DFT results

## vapor-phase ligand metathesis of SnCl4 with BH3 giving SnHCl3 and BH2Cl
PBE0-D3(BJ)//ωB97X-D3(BJ) results
remark: not checked against measurements
activation enthalpy at 298 K (from separated reactants, singlet path): -14.6 kJ/mol

## gas-phase dissociation ZnH(iPr)⁺ → Zn(iPr)⁺ + H
ωB97M-V//ωB97X-D3(BJ) results
remark: not checked against measurements
dissociation energy at 0 K: 1.73 eV